Relaxed structures from a DFT study of interstitial O near the interface of ZrO2/SiO2 on Si(001)

They can include metastable forms and reference structures, such as a clean host or a free molecule. Learned potentials proposed many of the starting structures, and made any amorphous part.

A periodic cell (H4O131Si122Zr33, charge -2), relaxed in r2SCAN:
290
Lattice="10.8885 0 0 0 10.8885 0 1.0815 -0.3679 38.1182" pbc="T T T"
O 2.868 2.729 0.251
O 8.332 8.138 0.293
Si 9.474 9.295 0.311
Si 1.597 1.725 0.432
Si 4.04 3.862 0.36
Si 2.017 7.044 0.37
Si 7.233 6.967 0.528
Si 4.122 9.393 0.452
Si 7.52 1.821 0.587
Si 9.198 3.593 0.63
Si 2.838 0.054 1.647
Si 0.261 8.148 1.563
Si 5.691 2.787 1.706
Si 8.485 0.041 1.751
Si 8.328 5.386 1.846
Si 3.022 5.475 1.761
Si 5.648 8.189 1.77
Si 0.108 2.76 1.878
Si 4.283 1.377 3.014
Si 9.805 6.801 3.031
Si 1.543 9.527 3.029
Si 1.562 4.156 3.102
Si 7.041 9.577 3.076
Si 9.788 1.305 3.231
Si 6.942 4.108 3.207
Si 4.346 6.811 3.162
Si 5.635 0.023 4.422
Si 2.935 2.739 4.408
Si 2.921 8.192 4.426
Si 8.414 8.17 4.399
Si 8.358 2.709 4.487
Si 0.221 5.488 4.478
Si 0.264 10.836 4.521
Si 5.649 5.472 4.57
Si 1.612 1.371 5.821
Si 6.987 1.359 5.822
Si 4.257 4.08 5.838
Si 9.741 4.094 5.819
Si 1.577 6.842 5.82
Si 7.065 6.84 5.838
Si 4.292 9.542 5.806
Si 9.743 9.499 5.83
Si 2.954 0.017 7.199
Si 8.368 -0.007 7.153
Si 0.22 2.724 7.171
Si 5.64 2.727 7.176
Si 8.395 5.45 7.203
Si 2.916 5.468 7.175
Si 0.21 8.156 7.2
Si 5.668 8.188 7.178
Si 9.721 1.357 8.518
Si 1.567 4.11 8.533
Si 7.002 4.079 8.539
Si 4.3 6.804 8.534
Si 1.573 9.525 8.539
Si 7.033 9.542 8.546
Si 4.317 1.377 8.565
Si 9.748 6.805 8.578
Si 5.696 0.019 9.91
Si 11.059 -0.027 9.874
Si 8.349 2.701 9.894
Si 2.957 2.779 9.881
Si 5.65 5.439 9.907
Si 11.098 5.435 9.927
Si 2.953 8.174 9.898
Si 8.37 8.17 9.922
Si 1.563 1.375 11.12
Si 9.684 4.076 11.242
Si 4.356 9.529 11.241
Si 7.027 1.353 11.331
Si 4.319 4.097 11.321
Si 1.586 6.811 11.26
Si 6.992 6.806 11.271
Si 9.707 9.529 11.312
Si 2.969 0.079 12.446
Si 11.059 2.647 12.483
Si 8.338 5.447 12.628
Si 11.109 8.161 12.623
Si 8.327 -0.048 12.741
Si 5.677 2.72 12.709
Si 2.963 5.505 12.653
Si 5.679 8.171 12.677
Si 1.527 4.032 13.763
Si 1.671 9.595 13.783
Si 4.276 1.303 13.984
Si 9.78 1.313 13.976
Si 9.732 6.803 13.981
Si 7.011 4.107 14.088
Si 4.255 6.905 14.095
Si 6.999 9.471 14.202
Si 2.618 2.506 15.123
Si 10.936 5.173 15.13
Si 0.552 0.162 15.205
Si 8.722 2.946 15.253
Si 3.276 8.759 15.264
Si 5.092 10.388 15.291
Si 5.841 5.748 15.374
Si 8.239 7.835 15.51
O 1.56 1.371 15.64
O 9.842 4.068 15.712
O 7.053 6.755 15.801
H 0.843 5.805 16.204
O 3.037 3.317 16.458
O 8.174 2.163 16.571
O 11.19 10.216 16.59
H 5.369 -0.068 16.69
O 2.479 8.626 16.714
O 5.094 5.396 16.77
O 8.912 8.101 16.978
Si 1.278 9.341 17.58
O 6.455 3.53 17.896
Si 2.56 3.372 18.015
O 10.002 5.908 18.003
Si 7.843 2.704 18.075
O 1.042 3.984 18.095
Si 5.302 4.631 18.184
Si 9.771 7.498 18.242
O 11.224 8.216 18.245
O 9.209 3.474 18.526
O 2.622 1.886 18.608
O 3.809 4.192 18.676
Si 10.479 4.503 18.699
O 1.968 10.252 18.706
O 7.428 1.495 19.026
O 5.946 5.554 19.331
Si 2.045 0.736 19.586
O 8.987 7.766 19.643
O 11.424 1.208 19.95
O 6.612 10.084 20.048
O 10.727 4.77 20.25
Si 7.497 0.541 20.333
O 9.093 0.25 20.502
O 2.939 0.549 20.898
Si 6.393 5.194 20.864
Si 10.361 1.012 21.14
O 7.834 4.518 21.081
Si 9.192 8.022 21.253
Zr 5.936 8.811 21.421
O 5.285 4.157 21.472
O 6.396 6.671 21.534
O 10.407 8.953 21.562
O 7.036 1.224 21.705
O 3.24 5.732 21.726
O 4.07 8.198 21.773
O 10.028 2.423 21.915
Zr 9.724 4.469 21.901
O 9.311 6.603 22.073
O 7.873 8.621 22.078
O 2.868 3.118 22.19
O 1.506 7.625 22.248
Si 3.896 4.348 22.252
O 10.997 0.268 22.429
Si 2.998 7.17 22.421
O 5.273 10.322 22.661
Zr 3.176 1.008 22.845
O 11.316 4.814 23.199
Zr 0.662 9.194 23.208
O 2.552 9.919 23.34
Zr 7.602 6.677 23.404
Zr 6.572 0.852 23.633
O 4.881 1.969 23.661
O 1.615 1.791 23.816
O 6.465 5.046 23.845
O 3.858 4.584 23.901
O 8.871 4.888 23.971
O 5.876 7.684 24.018
Zr 10.436 1.52 24.101
O 8.424 1.98 24.056
O 3.367 7.225 24.083
Zr 1.858 3.816 24.241
Zr 4.391 9.234 24.274
O 8.789 7.483 24.826
O 11.488 7.817 24.787
O 10.65 10.582 24.847
Zr 10.443 6.008 24.853
Zr 5.035 5.957 25.045
O 6.225 10.144 24.975
O 3.7 0.301 25.137
Zr 7.505 3.627 25.085
O 11.001 3.11 25.333
O 6.57 1.693 25.587
O 1.413 5.466 25.565
Zr 4.542 2.213 25.847
O 2.714 3.039 26.004
O 5.596 4.028 25.978
Zr 2.145 7.293 26.191
O 3.733 8.754 26.178
O 6.74 6.274 26.307
O 3.792 6.028 26.623
O 8.592 9.797 26.595
O 9.809 6.006 26.718
O 1.488 0.788 26.946
O 8.049 3.788 26.943
Zr 8.316 7.609 26.856
Zr 10.5 10.425 26.942
Zr 6.739 10.608 26.904
O 1.272 9.12 27.015
O 9.98 1.495 27.129
Zr 3.02 10.468 27.072
Zr 0.959 2.745 27.291
O 4.702 0.871 27.416
O 6.585 8.7 27.637
Zr 6.492 4.894 27.942
O 7.339 1.173 28.105
O 9.969 7.974 28.144
O 1.92 6.87 28.23
O 10.41 3.946 28.325
Zr 8.893 2.503 28.529
O 2.251 3.764 28.509
O 4.878 3.751 28.497
O 7.979 6.271 28.632
Zr 3.425 5.424 28.67
Zr 9.9 5.866 28.938
O 5.252 6.374 28.951
O 10.588 10.371 29.036
O 2.671 9.725 29.05
Zr 11.691 8.527 29.153
Zr 5.738 1.848 29.415
O 7.304 3.558 29.419
O 1.006 1.818 29.475
Zr 5.917 8.235 29.519
O 5.354 10.261 29.469
O 3.836 1.446 30.125
O 11.019 6.964 30.302
O 9.406 2 30.425
Zr 2.403 2.899 30.403
O 3.038 5.053 30.598
O 7.497 8.305 30.611
Zr 3.707 10.295 30.615
O 6.943 1.298 30.725
Zr 10.88 0.538 30.773
O 9.426 4.721 30.872
O 4.511 8.414 31.049
O 11.747 9.39 31.087
Zr 7.706 3.105 31.524
O 5.552 3.155 31.487
O 0.95 3.793 31.625
O 1.959 0.919 31.805
Si 10.463 4.523 32.07
Si 7.699 8.49 32.198
O 9.771 0.166 32.449
O 7.223 4.968 32.36
O 2.387 7.27 32.435
Zr 11.13 7.929 32.355
O 3.202 3.348 32.539
O 9.157 7.954 32.536
Zr 2.355 5.221 32.593
O 7.362 10.005 32.63
Si 4.709 2.829 32.794
O 11.132 5.835 32.776
O 3.345 9.919 32.831
O 6.519 7.614 32.972
Si 2.857 0.557 33.135
O 4.348 1.254 33.113
O 7.742 1.827 33.076
Zr 4.11 7.946 33.122
Si 8.325 0.325 33.157
O 4.78 5.962 33.176
O 9.853 3.571 33.269
Si 6.431 5.949 33.306
O 5.372 3.481 34.148
O 11.241 8.762 34.187
O 2.038 0.796 34.496
O 2.361 5.283 34.592
O 8.298 0.092 34.8
O 7.201 5.908 34.769
Si 10.041 3.463 34.899
O 3.428 7.665 35.022
O 11.556 2.886 35.305
O 8.879 2.551 35.543
O 9.694 4.944 35.466
O 9.295 7.498 35.518
Si 1.998 1.953 35.631
Si 5.126 2.868 35.625
Si 2.451 6.507 35.623
Si 10.782 8.185 35.602
O 3.511 2.571 35.65
Si 8.531 6.075 35.673
Si 7.849 1.31 35.752
O 6.24 1.67 35.756
O 11.863 7.063 36.042
O 5.448 3.846 36.908
O 10.798 9.278 36.853
O 1.885 1.243 37.111
O 2.91 5.895 37.084
O 7.941 5.969 37.202
O 8.145 0.82 37.278
H 10.783 3.677 37.438
H 5.857 9.605 37.369
O 4.118 7.893 38.109

A periodic cell (H4O131Si122Zr33, charge -2), relaxed in r2SCAN:
290
Lattice="10.8885 0 0 0 10.8885 0 1.0815 -0.3679 38.1182" pbc="T T T"
O 2.84 2.693 0.21
Si 4.018 3.821 0.288
O 8.286 8.087 0.288
Si 9.442 9.229 0.31
Si 1.568 1.697 0.415
Si 1.942 6.962 0.382
Si 4.056 9.315 0.369
Si 7.163 6.938 0.516
Si 7.509 1.765 0.556
Si 9.171 3.552 0.624
Si 2.8 -0.007 1.593
Si 5.662 2.736 1.65
Si 0.219 8.098 1.576
Si 8.46 -0.008 1.739
Si 3.005 5.415 1.739
Si 5.588 8.166 1.748
Si 8.277 5.346 1.816
Si 0.081 2.721 1.872
Si 4.247 1.326 2.964
Si 9.755 6.752 3.022
Si 1.51 9.492 3.011
Si 1.541 4.112 3.089
Si 4.312 6.769 3.14
Si 7 9.537 3.055
Si 9.759 1.262 3.218
Si 6.901 4.057 3.172
Si 5.6 -0.01 4.395
Si 2.91 2.688 4.383
Si 8.372 8.13 4.383
Si 2.888 8.153 4.405
Si 8.325 2.671 4.464
Si 0.191 5.447 4.459
Si 5.618 5.429 4.544
Si 0.236 10.798 4.508
Si 1.586 1.333 5.806
Si 6.953 1.324 5.8
Si 4.226 4.039 5.814
Si 9.711 4.054 5.8
Si 1.542 6.808 5.801
Si 7.031 6.797 5.821
Si 4.261 9.506 5.783
Si 9.709 9.461 5.811
Si 8.337 -0.04 7.134
Si 2.928 -0.019 7.182
Si 5.612 2.694 7.159
Si 11.082 2.69 7.154
Si 2.886 5.432 7.152
Si 8.369 5.416 7.185
Si 11.068 8.123 7.184
Si 5.638 8.154 7.158
Si 4.29 1.345 8.549
Si 9.693 1.324 8.499
Si 6.975 4.047 8.521
Si 1.538 4.079 8.517
Si 4.27 6.772 8.514
Si 1.545 9.493 8.523
Si 7.004 9.51 8.529
Si 9.72 6.773 8.563
Si 11.034 -0.055 9.857
Si 5.671 -0.008 9.896
Si 8.326 2.673 9.878
Si 2.932 2.751 9.866
Si 5.626 5.412 9.889
Si 11.074 5.408 9.914
Si 2.928 8.145 9.881
Si 8.344 8.142 9.908
Si 1.537 1.348 11.106
Si 9.66 4.05 11.229
Si 1.563 6.787 11.247
Si 4.33 9.503 11.226
Si 7.005 1.327 11.317
Si 4.296 4.072 11.305
Si 6.966 6.78 11.256
Si 9.684 9.504 11.297
Si 2.945 0.055 12.435
Si 11.038 2.624 12.471
Si 8.314 5.425 12.615
Si 2.944 5.484 12.639
Si 11.089 8.142 12.611
Si 8.309 -0.069 12.729
Si 5.658 2.699 12.694
Si 5.657 8.15 12.664
Si 1.51 4.011 13.748
Si 1.647 9.578 13.782
Si 4.256 1.283 13.967
Si 9.76 1.295 13.969
Si 9.712 6.784 13.966
Si 6.988 4.088 14.079
Si 4.233 6.89 14.085
Si 6.982 9.45 14.188
Si 2.606 2.494 15.111
Si 10.92 5.156 15.111
Si 0.537 0.154 15.203
Si 8.705 2.934 15.244
Si 3.257 8.747 15.26
Si 5.075 10.372 15.275
Si 5.824 5.739 15.362
Si 8.226 7.819 15.499
O 1.546 1.364 15.637
O 9.825 4.055 15.704
O 7.043 6.737 15.795
H 0.827 5.788 16.185
O 3.036 3.308 16.445
O 8.168 2.162 16.576
O 11.182 10.221 16.599
H 5.352 -0.083 16.674
O 2.473 8.633 16.722
O 5.076 5.409 16.767
O 8.901 8.087 16.972
Si 1.271 9.345 17.585
O 6.476 3.573 17.893
Si 2.57 3.366 18.003
O 10.009 5.906 18.002
Si 7.847 2.724 18.071
O 1.053 3.98 18.098
Si 5.301 4.65 18.178
Si 9.767 7.495 18.234
O 11.214 8.221 18.249
O 9.221 3.473 18.531
O 2.639 1.88 18.6
O 3.816 4.186 18.671
Si 10.492 4.503 18.694
O 1.955 10.252 18.724
O 7.408 1.536 19.039
O 5.927 5.579 19.335
Si 2.052 0.745 19.586
O 8.983 7.755 19.644
O 11.44 1.245 19.954
O 6.623 10.112 20.039
O 10.735 4.776 20.248
Si 7.508 0.568 20.329
O 9.106 0.276 20.47
O 2.942 0.569 20.907
Si 6.393 5.226 20.86
Si 10.364 1.036 21.128
O 7.841 4.563 21.08
Si 9.205 8.034 21.245
Zr 5.957 8.846 21.411
O 5.305 4.183 21.492
O 6.392 6.699 21.541
O 10.418 8.973 21.534
O 7.07 1.232 21.719
O 3.26 5.76 21.721
O 4.096 8.236 21.81
O 10.018 2.439 21.916
Zr 9.729 4.487 21.895
O 9.333 6.63 22.096
O 7.886 8.639 22.073
O 2.889 3.144 22.203
O 1.526 7.662 22.224
Si 3.911 4.379 22.262
O 10.987 0.286 22.418
Si 3.013 7.196 22.418
O 5.296 10.358 22.656
Zr 3.193 1.037 22.849
O 11.315 4.823 23.195
Zr 0.67 9.224 23.181
O 2.559 9.954 23.345
Zr 7.61 6.697 23.404
Zr 6.588 0.886 23.644
O 4.911 2.009 23.684
O 1.614 1.81 23.8
O 3.865 4.621 23.908
O 6.483 5.07 23.889
O 8.873 4.9 23.981
O 5.889 7.694 24.049
Zr 10.435 1.546 24.089
O 8.419 2.024 24.073
O 3.366 7.245 24.079
Zr 1.863 3.837 24.239
Zr 4.413 9.254 24.256
Zr 10.432 6.029 24.849
O 11.465 7.841 24.752
O 10.642 10.606 24.831
O 8.743 7.486 24.871
O 6.248 10.175 24.971
O 3.727 0.333 25.137
Zr 7.513 3.656 25.129
Zr 5.046 5.981 25.068
O 11.006 3.119 25.337
O 1.407 5.489 25.543
O 6.599 1.71 25.642
Zr 4.553 2.239 25.86
O 2.722 3.042 25.988
O 5.592 4.049 26.006
Zr 2.148 7.327 26.128
O 3.734 8.774 26.139
O 6.717 6.293 26.408
O 3.78 6.053 26.602
O 8.59 9.784 26.621
O 9.803 6.015 26.713
Zr 6.784 -0.232 26.899
Zr 8.301 7.614 26.915
Zr 10.506 10.433 26.926
O 1.481 0.808 26.979
O 8.006 3.78 27.017
O 1.289 9.146 26.978
O 9.922 1.492 27.103
Zr 3.03 10.479 27.051
Zr 0.955 2.759 27.295
O 4.717 0.883 27.445
O 6.475 8.83 27.685
Zr 6.51 4.935 28.034
O 9.982 7.978 28.133
O 1.903 6.884 28.153
O 7.283 1.148 28.306
O 10.395 3.96 28.331
Zr 8.896 2.506 28.535
O 2.271 3.795 28.451
O 4.927 3.664 28.55
Zr 3.386 5.496 28.642
O 8.042 6.206 28.672
Zr 9.985 5.904 28.936
O 5.241 6.413 28.986
O 2.861 9.652 28.976
O 10.614 10.377 28.989
Zr 0.866 8.552 29.12
Zr 5.602 1.85 29.393
O 0.884 1.933 29.472
O 7.324 3.502 29.552
Zr 5.785 8.385 29.606
O 5.418 10.556 29.783
O 3.701 1.53 30.034
O 11.129 6.991 30.248
O 9.246 1.876 30.429
Zr 2.336 3.029 30.41
O 7.492 8.306 30.442
O 2.894 5.174 30.504
Zr 10.906 0.539 30.747
Zr 3.573 10.35 30.721
O 9.582 4.709 30.948
O 1.024 9.482 30.969
O 4.515 8.605 31.149
O 5.893 2.435 31.422
Zr 7.962 3.265 31.588
O 1.87 1.06 31.777
O 1.096 3.812 31.864
Si 7.849 8.443 32.028
O 3.619 3.499 32.166
Si 10.625 4.615 32.189
O 7.026 4.875 32.286
O 9.342 7.977 32.252
O 2.419 7.303 32.398
Zr 11.358 7.986 32.375
O 7.577 9.991 32.404
O 9.969 0.161 32.494
Si 4.84 2.601 32.665
Zr 2.693 5.397 32.682
O 7.881 1.74 32.847
O 6.736 7.526 32.797
O 2.942 9.901 32.794
O 11.194 5.944 32.862
O 4.178 1.153 33.01
Si 8.467 0.26 33.1
Si 2.656 0.55 33.138
O 9.806 3.66 33.283
Si 6.41 5.987 33.266
O 4.78 6.053 33.273
Zr 4.266 8.307 33.557
O 5.436 3.262 34.036
O 11.21 8.738 34.224
O 1.863 0.85 34.484
O 5.264 9.457 34.474
O 2.327 5.133 34.627
O 8.32 0.066 34.723
O 7.193 5.823 34.699
Si 9.982 3.471 34.93
O 3.2 7.572 35.17
O 11.491 2.921 35.341
O 8.801 2.516 35.465
O 9.613 4.921 35.538
O 9.189 7.496 35.474
Si 1.939 1.983 35.633
O 3.489 2.518 35.565
Si 5.117 2.762 35.555
Si 10.709 8.105 35.598
Si 7.833 1.227 35.723
Si 8.456 6.066 35.67
Si 2.29 6.366 35.671
O 6.231 1.577 35.755
O 11.663 6.872 36.024
O 5.414 3.776 36.822
O 10.781 9.192 36.855
O 1.839 1.264 37.101
O 8.19 0.749 37.234
O 2.719 5.759 37.153
O 7.824 5.984 37.182
H 5.776 9.504 37.272
H 10.761 3.634 37.435
O 4.063 7.78 38.09

A periodic cell (H4O131Si122Zr33, charge -2), relaxed in r2SCAN:
290
Lattice="10.8885 0 0 0 10.8885 0 1.0815 -0.3679 38.1182" pbc="T T T"
O 2.994 8.292 0.01
O 2.831 2.769 0.245
Si 4.008 3.899 0.329
O 8.284 8.151 0.295
Si 9.428 9.306 0.313
Si 1.972 7.08 0.399
Si 1.562 1.774 0.476
Si 7.161 7.005 0.539
Si 4.079 9.426 0.463
Si 7.481 1.831 0.599
Si 9.157 3.612 0.652
Si 0.215 8.179 1.579
Si 2.8 0.087 1.66
Si 5.651 2.819 1.693
Si 8.454 0.059 1.761
Si 8.275 5.415 1.839
Si 2.997 5.503 1.76
Si 5.602 8.231 1.794
Si 0.069 2.799 1.914
Si 4.249 1.412 3.016
Si 9.757 6.825 3.034
Si 1.503 9.558 3.038
Si 1.535 4.194 3.115
Si 7.006 9.608 3.091
Si 9.752 1.326 3.245
Si 6.9 4.133 3.204
Si 4.309 6.837 3.172
Si 5.6 0.058 4.427
Si 2.902 2.769 4.415
Si 2.881 8.22 4.43
Si 8.377 8.195 4.407
Si 0.229 -0.026 4.534
Si 8.319 2.736 4.489
Si 0.184 5.521 4.482
Si 5.615 5.496 4.574
Si 1.58 1.398 5.827
Si 6.952 1.389 5.828
Si 4.223 4.108 5.843
Si 9.707 4.119 5.818
Si 1.539 6.873 5.825
Si 7.031 6.863 5.843
Si 9.709 9.523 5.836
Si 4.257 9.57 5.805
Si 2.922 0.042 7.2
Si 8.335 0.02 7.155
Si 5.606 2.754 7.181
Si 11.075 2.751 7.172
Si 2.881 5.496 7.175
Si 8.363 5.474 7.204
Si 5.634 8.214 7.178
Si 11.065 8.183 7.206
Si 9.69 1.382 8.518
Si 1.535 4.136 8.531
Si 6.971 4.104 8.539
Si 4.268 6.829 8.534
Si 1.543 9.55 8.541
Si 7.003 9.566 8.544
Si 4.287 1.399 8.565
Si 9.717 6.828 8.578
Si 5.668 0.042 9.907
Si 11.027 -0.003 9.872
Si 8.317 2.726 9.893
Si 2.927 2.804 9.876
Si 5.621 5.465 9.906
Si 11.069 5.459 9.925
Si 2.923 8.198 9.898
Si 8.339 8.193 9.92
Si 1.534 1.399 11.112
Si 9.653 4.102 11.237
Si 4.333 9.549 11.237
Si 6.999 1.373 11.329
Si 4.29 4.118 11.315
Si 1.557 6.835 11.257
Si 6.967 6.829 11.27
Si 9.676 9.55 11.31
Si 2.947 0.104 12.431
Si 11.026 2.668 12.47
Si 2.935 5.525 12.643
Si 8.315 5.473 12.628
Si 11.08 8.183 12.619
Si 8.297 -0.029 12.74
Si 5.65 2.741 12.703
Si 5.658 8.193 12.677
Si 1.494 4.051 13.743
Si 1.652 9.619 13.763
Si 4.251 1.32 13.975
Si 9.756 1.332 13.966
Si 9.709 6.828 13.987
Si 6.991 4.122 14.079
Si 4.236 6.915 14.084
Si 6.977 9.49 14.209
Si 2.59 2.53 15.099
Si 10.913 5.189 15.124
Si 0.534 0.183 15.186
Si 8.697 2.959 15.25
Si 3.252 8.766 15.238
Si 5.061 10.405 15.286
Si 5.824 5.76 15.365
Si 8.219 7.855 15.527
O 1.536 1.395 15.631
O 9.816 4.084 15.7
O 7.03 6.773 15.789
H 0.825 5.815 16.195
O 3.016 3.377 16.408
O 8.148 2.172 16.562
O 11.161 10.214 16.554
H 5.327 -0.051 16.686
O 2.438 8.603 16.671
O 5.093 5.394 16.762
O 8.877 8.101 17.006
Si 1.252 9.335 17.54
O 6.447 3.526 17.916
Si 2.555 3.397 17.972
O 9.996 5.913 18.003
Si 7.84 2.704 18.078
O 1.038 4 18.075
Si 5.297 4.637 18.179
O 11.204 8.227 18.233
Si 9.758 7.498 18.26
O 2.631 1.888 18.5
O 9.212 3.475 18.497
O 1.965 10.258 18.637
O 3.801 4.197 18.656
Si 10.476 4.504 18.69
O 7.461 1.497 19.042
O 5.931 5.572 19.322
Si 2.067 0.749 19.492
O 9.011 7.75 19.681
O 0.572 1.241 19.89
O 6.673 10.055 19.992
O 10.719 4.744 20.243
Si 7.558 0.499 20.318
O 9.162 0.202 20.447
O 3.003 0.552 20.771
Si 6.39 5.171 20.843
O 7.828 4.478 21.019
Si 10.418 0.98 21.088
Si 9.191 7.978 21.302
O 5.301 4.115 21.446
Zr 5.947 8.79 21.353
O 4.091 8.135 21.502
O 6.394 6.615 21.569
O 7.119 1.142 21.716
O 3.232 5.689 21.654
O 10.375 8.926 21.669
O 10.026 2.362 21.891
Zr 9.688 4.413 21.876
O 2.867 3.101 22.108
O 9.313 6.543 22.093
O 7.856 8.56 22.09
Si 3.899 4.324 22.198
O 1.572 7.664 22.181
O 11.134 0.258 22.346
Si 3.064 7.165 22.299
O 5.325 10.232 22.639
Zr 3.198 0.996 22.711
O 11.296 4.757 23.136
Zr 0.754 9.194 23.199
O 2.672 9.946 23.328
Zr 7.581 6.627 23.425
Zr 6.598 0.794 23.639
O 4.868 1.864 23.588
O 1.691 1.76 23.793
O 3.88 4.535 23.854
O 6.46 4.99 23.928
O 3.464 7.197 23.93
Zr 10.478 1.507 24.031
O 8.859 4.807 23.962
O 8.442 1.926 24.09
O 5.907 7.627 24.101
Zr 1.874 3.796 24.174
Zr 4.45 9.22 24.334
Zr 10.455 5.978 24.749
O 8.814 7.404 24.807
O 11.491 7.833 24.766
O 10.791 10.608 24.814
O 6.34 10.075 24.96
Zr 7.495 3.569 25.141
Zr 5.004 5.925 25.064
O 3.875 0.215 25.332
O 11.01 3.052 25.289
O 1.43 5.454 25.432
O 6.536 1.673 25.588
Zr 4.493 2.226 25.83
O 2.674 3.082 25.952
O 3.575 8.626 26.049
O 5.574 4.02 26.073
Zr 2.068 7.255 26.21
O 6.737 6.303 26.404
O 8.764 9.735 26.474
O 3.728 5.994 26.622
O 9.945 5.945 26.668
Zr 8.47 7.553 26.873
Zr 10.612 10.428 26.911
Zr 6.865 10.469 26.912
O 7.993 3.738 27.027
O 1.571 0.798 27.086
O 9.964 1.462 27.125
O 1.352 9.131 27.112
Zr 0.98 2.706 27.241
Zr 3.193 10.383 27.172
O 4.45 1.39 27.623
O 5.111 9.774 27.706
Zr 6.533 5.006 28.016
O 7.191 8.675 27.963
O 1.832 6.813 28.237
O 10.095 7.888 28.152
O 7.21 1.103 28.254
O 10.389 3.872 28.358
Zr 8.863 2.443 28.511
O 2.238 3.789 28.474
O 4.913 3.932 28.734
Zr 3.437 5.49 28.689
O 8.16 6.073 28.677
Zr 10.089 5.837 28.893
O 5.209 6.598 28.912
O 10.588 10.338 29.039
Zr 0.859 8.547 29.206
O 2.764 9.735 29.206
Zr 5.549 1.919 29.341
Zr 5.705 8.563 29.376
O 7.27 3.426 29.544
O 0.84 1.889 29.594
O 5.44 -0.123 30.092
O 3.675 1.634 30.165
Zr 2.271 3.027 30.391
O 11.063 6.969 30.363
O 9.168 1.844 30.452
O 2.821 5.179 30.567
O 7.244 8.312 30.568
Zr 10.827 0.5 30.783
Zr 3.616 10.493 30.824
O 9.524 4.646 30.975
O 4.455 8.599 31.146
O 11.712 9.414 31.132
O 5.795 2.611 31.469
Zr 7.861 3.271 31.548
O 1.88 0.913 31.88
O 1.01 3.747 31.923
Si 7.599 8.487 32.106
Si 10.526 4.544 32.22
O 3.448 3.459 32.312
O 7.069 4.995 32.296
O 9.07 7.934 32.406
Zr 11.059 7.926 32.352
O 9.818 0.136 32.528
O 2.365 7.281 32.47
O 7.369 10.022 32.564
Si 4.777 2.674 32.723
Zr 2.464 5.254 32.665
O 7.763 1.78 32.878
O 11.144 5.873 32.889
O 6.458 7.645 33.003
O 3.157 9.905 33.003
Si 8.34 0.302 33.141
O 4.195 1.199 33.141
Zr 4.063 8.024 33.123
O 4.702 5.975 33.187
Si 2.682 0.541 33.25
Si 6.348 5.993 33.301
O 9.745 3.633 33.355
O 5.389 3.366 34.086
O 11.139 8.776 34.185
O 1.874 0.842 34.589
O 2.367 5.255 34.658
O 7.156 5.877 34.736
O 8.206 0.123 34.781
Si 9.945 3.492 34.985
O 3.395 7.671 35.057
O 11.465 2.945 35.379
O 9.221 7.508 35.519
O 3.444 2.598 35.621
O 8.759 2.562 35.553
Si 5.07 2.853 35.596
O 9.597 4.956 35.579
Si 2.415 6.522 35.648
Si 10.72 8.183 35.599
Si 1.913 2.018 35.695
Si 8.44 6.102 35.699
Si 7.768 1.295 35.784
O 6.156 1.632 35.79
O 11.802 7.055 36.016
O 5.399 3.856 36.86
O 10.75 9.276 36.853
O 2.842 5.923 37.126
O 1.825 1.314 37.169
O 7.802 6.047 37.21
O 8.106 0.803 37.294
H 5.816 9.63 37.378
H 10.757 3.691 37.466
